TiNiB (P-3m1); r²SCAN; atomic volume: 11.0 Å3/atom